First-principles data

Compound	Case	Theory	Remark	ΔE_B(In 1s, initial state) with respect to the pristine-film In average [eV]	In 1s binding energy shift in the initial-state approximation, relative to the same atom without the defect [eV]
amorphous form of InGaZnO4	In atom (bonded to 6 O; 3.66 Å from the defect) at interstitial H (charge -1; as H on metal; nearest metals Zn at 1.6 Å, Zn at 1.7 Å, Ga at 2.5 Å, Ga at 2.8 Å and In at 3.5 Å)	DFT-r2SCAN	not checked against measurements; a learned potential made the glass; usually not the lowest form at this charge; includes a lasting rearrangement of the glass; without the cell's charged background, about 0.2 eV higher per unit of positive charge; with the core hole its sign may differ	0.29	-0.43